- [Sn(C₂H₄NO₂)(OH)(H₂O)] (solvent: water), distorted seesaw, singlet, ligand bound by 1 amine N and 1 carboxyl O; ligand, in any protonation state: glycinate: ωB97M-V/SMD//B3LYP-D4 with no outer waters Wiberg bond order from Sn to the ligand's carboxyl O 0.37, Wiberg bond order from Sn to the ligand's amine N 0.40, Wiberg bond order from Sn to hydroxide 0.64, Wiberg bond order from Sn to water 0.14
- bixbyite In₂O₃ in Ia3̄, Cr dopant on an In site (Cr_In), charge +2, spin 1/2, on the In site with 6 O at a mean 2.19 Å, about C2 symmetry, nucleus: In with 6 O at 2.16 to 2.33 Å, 3.73 Å from the atom with the most spin, mean of 2 alike: PBEsol on HSE06 geometries quadrupole coupling eQVzz/h of ¹¹⁵In 173 MHz, net spin on the atom (in its Voronoi cell) 0.001 electrons
- amorphous In-Zn mixed oxide with a molar In-to-Zn ratio of 5:1, O atom (bonded to 4 In at 2.13 to 2.23 Å), undefected host, quenched structure no. 7: HSE06 on r²SCAN geometries (remark: such values missed their lab check; a learned potential made the glass; the sign means little, as η is near 1) quadrupole coupling C_Q of ¹⁷O 2.24 MHz
- Mo2C in Pbcn, Ti migration by the interstitial mechanism, axes a < c < b: PBEsol on r²SCAN geometries (remark: not checked against measurements) migration barrier (along [001]) 1.03 eV, migration barrier (in all three dimensions) 1.28 eV, solution energy at the highest saddle (against bulk Ti) 5.16 eV
- Cl on O's site in amorphous Ga2O3, at an O site originally bonded to Ga at 1.86 Å, Ga at 1.86 Å, Ga at 1.89 Å: DD-PBE0 (remark: a learned potential made the glass; not checked against measurements; one site in one model; one of its charges may have a lower form; may include the glass's own relaxation; includes a lasting rearrangement of the glass) transition level below conduction band (+1/-1) 0.36 eV
- β-Si₃N₄(0001) slab with 6.0 NH₂ and 6.0 NH surface sites per nm², reaction N-H* + N-Ti(NMe2)3* → (N)2Ti(NMe2)2* + HNMe2 (later ligand exchange; following N-H* + Ti(NMe2)4 → N-Ti(NMe2)3* + HNMe2; the grafted Ti is bonded to one NH of the surface), computational cell spanning 1.50 nm^2: r²SCAN+rVV10 (remark: this method missed its lab check on barriers; may be largely strain) activation barrier 1.15 eV, reverse barrier (from the adsorbed products) 0.87 eV
- the reaction Rh(CH2CHCH2)(CO)2* → Rh(CH2CHCH2)(CO)* + CO* on Al/Rh-terminated RhAl(110) precovered with 4.0 C2H5 per nm², 1.01 nm² cell: harmonic transition-state theory on RPBE//rev-vdW-DF2 (remark: the layer rearranges into a higher form than its reference, and a lower one may exist; may be too fast, as any rise to the separated fragments isn't counted; the reactant is unbound in this method, so this means little) log10 of the forward rate constant in s⁻¹ (200 °C) 11.6, log10 of the forward rate constant in s⁻¹ (300 °C) 11.8, log10 of the forward rate constant in s⁻¹ (400 °C) 12.0
- bare Ir(111), ordered monolayer of the thiol C11H24OS (R-SH → RS* + ½ H2, R = 11-hydroxyundecyl), 4.49 molecules per nm², 2 per cell: rev-vdW-DF2 (remark: this kind of calculation missed its lab check) monolayer thickness (from the uncoated surface's top atom to the molecules', not counting H) 13.7 Å
- aluminum nitride (AlN), Zr–N defect pair (Zr_Al–Nᵢ), charge +1, spin 1/2, about C1 symmetry, nucleus: Al with 4 N at 1.85 to 1.87 Å, 2.7 Å from the atom with the most spin: DD-PBE0 on HSE06 geometries quadrupole coupling eQVzz/h of ²⁷Al 8.68 MHz, net spin on the atom (in its Voronoi cell) 0.026 electrons
- a-InGaZnO (In:Ga:Zn = 5:1:6), In atom (bonded to 4 O and 1 H; to 5 O without the defect; 1.88 Å from the defect) at an O vacancy holding one H (charge -1; as H on metal; the missing O was bonded to 2 In and 1 Ga; nearest metals Ga at 1.6 Å, In at 1.7 Å, In at 2.4 Å, Zn at 3.3 Å and Zn at 3.7 Å): DFT-r2SCAN (remark: not checked against measurements; a learned potential made the glass; it may ionize in a larger cell; metals trap two of the electrons, and in HSE06 such forms are almost never as stable as charge +1; without the cell's charged background, about 0.2 eV higher per unit of positive charge; with the core hole its sign may differ) initial-state In 1s binding-energy shift (relative to its element's mean in the defect-free film) 0.15 eV, initial-state In 1s binding-energy shift (relative to the same atom without the defect) 0.11 eV
- zinc-blende GaP in F-43m, Cd on Ga's site next to O on P's site, charge -1, spin 1/2, about C3v symmetry, nucleus: P with 4 Ga at 2.36 to 2.38 Å, 6.08 Å from the atom with the most spin, mean of 6 alike: DD-PBE0 on HSE06 geometries (remark: this charge is never the stable one; probably depends on the cell's size) net spin on the atom (in its Voronoi cell) 0.009 electrons
- In-site-doped In₂O₃ (Ia-3) with [P]/([P] + [In]) = 3.12% (9.5×10²⁰ cm⁻³), ordered neutral dopants, site CN = 6 (O neighbors), undoped-host lattice (r2SCAN), site sym. 2, w/o SOC: LAK on r²SCAN geometries (remark: not checked against measurements) Fermi level above the conduction band edge 1.624 eV
- Al(C₂H₅)₂Cl* dissociation to Al(C₂H₅)₂* + Cl* on the RuAl(110) surface exposing both Al and Ru: rev-vdW-DF2 Al-Cl distance in the transition state (breaking bond) 2.69 Å, magnitude of the transition state's imaginary frequency (rigid slab) 97 cm-1, net Bader charge on the adsorbate in the transition state 0.02 e, zero-point correction to the forward barrier -0.03 eV
- reaction Ta((CH3)3CN)(HN(CH3)2)(N(CH3)2)N* → Ta((CH3)3CN)(N(CH3)2)N* + HN(CH3)2* on N-terminated ε-TaN(10-11): r²SCAN+rVV10//rev-vdW-DF2 (remark: this method puts whole depositions too far uphill) reaction energy (each species adsorbed separately) -0.91 eV
- the transition state for diffusion of P into the Si/Ti-terminated Ti5Si3(0001) surface, 2.1 P atoms/nm², between its most stable site up to 2.15 Å deep and that 2.15 to 4.3 Å deep: rev-vdW-DF2 height of P above the clean surface's top atoms -2.61 Å, distance from P to the nearest Ti 2.28 Å, distance from P to the nearest Si 2.77 Å, Bader charge of P -1.27 e
- a-InGaZnO (In:Ga:Zn = 3:1:1), O atom (bonded to 4 In; 3.78 Å from the defect) at an O vacancy with one H 2.9 Å away (charge -1; as H on metal; the missing O was bonded to 2 In, 1 Ga and 1 Zn; the metals nearest to the vacant site are In at 1.4 Å, Ga at 1.7 Å, In at 2.5 Å, Zn at 2.5 Å and In at 3.6 Å): DFT-r2SCAN (remark: such values missed their lab check; a learned potential made the glass; metals trap two of the electrons, and in HSE06 such forms are almost never as stable as charge +1) quadrupole coupling C_Q of ¹⁷O 2.24 MHz, field-gradient asymmetry η 0.35
- BH2 adsorbed on Mo(321) precovered with 1.8 acac per nm², 1.67 nm² cell, acac: acetylacetonate: RPBE//rev-vdW-DF2 (remark: the same calculation in rev-vdW-DF2 missed its lab check on clean surfaces; the layer has a lower arrangement that the search missed; the clean surface's cell may differ in width) change in adsorption energy from the clean surface (positive if weaker) -0.02 eV
- AlHI₂ adsorbed on Al/Cu-terminated η2-CuAl(001) (axes b < c < a): detailed balance with unit sticking on RPBE//rev-vdW-DF2 (remark: the same calculation in rev-vdW-DF2 missed its lab check on binding energies) log10 of the desorption rate constant in s⁻¹ (200 °C) 2.4, log10 of the desorption rate constant in s⁻¹ (300 °C) 5.0, log10 of the desorption rate constant in s⁻¹ (400 °C) 6.8
- intermetallic NiAl in Pm3̄m, La diffusing by the vacancy mechanism, replacing nickel, with a nickel-site vacancy as its partner: RPBE on r²SCAN geometries (remark: not checked against measurements; activation energies built on it missed their lab check) migration barrier (in all three dimensions) 2.32 eV, top of the highest hop in which the guest moves (above the lowest guest-vacancy pair) 2.32 eV
- aqueous cleavage of the Si-Si bond of SiH(OH)-SiH₂ in the ring SiH(OH)(SiH₂)₅ (a cluster model of amorphous silicon) by HF₂⁻, explicit solvation by 3 further H2O, 1 mol dm⁻³ etchant, by an associative mechanism: PBE0-D3(BJ)/SMD//B3LYP-D4 (remark: this method missed its lab check) Gibbs energy of the product complex relative to the separated reactants (25 °C) -64.2 kJ/mol
- a-InGaZnO (In:Ga:Zn = 2:1:2), In atom (with a share of the trapped electrons; neighbours O at 2.11, 2.23, 2.24, 2.25 and 2.41 Å; nearest metal In at 2.93 Å; 1.97 Å from the defect) at an O vacancy (charge 0; the missing O was bonded to 2 In and 1 Ga; nearest metals In at 1.5 Å, In at 2.0 Å, Ga at 2.1 Å, Ga at 3.2 Å and Zn at 3.4 Å): DFT-r2SCAN (remark: a learned potential made the glass) gain of s electrons in the atom's sphere (relative to the same atom without the defect) 0.06
- CoSi₂(001)/Pca2_1-Hf₀.₅Zr₀.₅O₂(001)/CoSi₂(001) junction in short circuit with Si termination of both electrodes, 8 cation planes thick, ordered alloy, fluorite-type CoSi2 strained to fit the film, abrupt single-domain model, polarization counted from cubic fluorite, with 1/2 O removed and 1/2 N added for each outermost cation at its top interface, polarized toward the top interface, at the interface that the polarization points toward: r²SCAN+rVV10 (remark: not checked against measurements; the electrode is strained by up to 5.1%) greatest height of the film's O beyond its outermost cations 0.69 Å
- Si(100)-(2×1) with every dimer capped by one OH and one H, the OH groups aligned on one side of the row, N atom (in a molecule with no bond to the surface; bonded to H, C and N; donating an H bond to O) of intact adsorbed 1,2,4-triazole, at a coverage of 0.85/nm²: PBEsol ΔSCF on r²SCAN+rVV10 geometries (remark: not checked against measurements; the surface is metastable, as it has a lower form) core-level N 1s binding-energy shift (relative to N bonded to H, C and N in gaseous triazole) -1.77 eV
- SiO₂ on fully strained Si₀.₅Ge₀.₅(001) (a_∥ = a_Si), Si dangling bond (backed by two Si and one Ge, a centre of the Pb family) near the interface, 0.9 Å into the Si0.5Ge0.5 from interface 1, total charge 0, reaction: Si• + H2O → Si-OH + H: r²SCAN+rVV10 (remark: one path at one site in one model; the bonds that change differ from those named; the released atom ends up bonded, not free; may include a change elsewhere in the stack; not checked against measurements) reverse barrier 1.12 eV